DFT results

DFT (r2SCAN) gives the (101) face of SrCdGe (Pnma, #62) (SrGe termination above Sr) an outer atoms move out from slab middle (Sr) of 0.08 Å and an outer atoms move out from slab middle (Ge) of -0.13 Å.
DFT (r2SCAN) gives the (011) surface of CaGeSiO5 (C2/c) (ending in O over 2 O and CaO) an outer atoms move out from slab middle (O) of -0.11 Å.
DFT (r2SCAN) gives the (010) face of Ca₃Au (Pnma, #62) (Ca termination above CaAu) an outer atoms move out from slab middle (Ca) of -0.15 Å.
DFT (r2SCAN) gives the (001) face of CaB₂C₂ (I4/mcm, #140) (half a plane of Ca termination above B₂C₂) an outer atoms move out from slab middle (Ca) of -0.39 Å.
DFT (r2SCAN) gives the (112) face of CrVO4-type indium phosphate (O termination above O and O) an outer atoms move out from slab middle (O) of -0.13 Å.
r²SCAN+rVV10 predicts that the (016) face of CuPt₂F₁₂ (P1̄, #2) (2 F (out of CuPt₂F₁₂) termination above PtF₄ (out of CuPt₂F₁₂), CuPtF₈ (out of CuPt₂F₁₂), CuPt₂F₁₀ (out of CuPt₂F₁₂) and CuPt₂F₁₂) (remark: The work function lies outside the usual range, so it may be wrong) has an outer atoms move out from slab middle (F) of -0.02 Å.
DFT (r2SCAN) predicts that the (001) surface of Ba3CaSb2O9 (C2/c) (ending in half a plane of Ca over O) has an outer atoms move out from slab middle (Ca) of -0.26 Å.
DFT (r2SCAN) predicts that the (20-1) surface of VP2 (C2/m) (ending in P over P and V) has an outer atoms move out from slab middle (P) of -0.06 Å.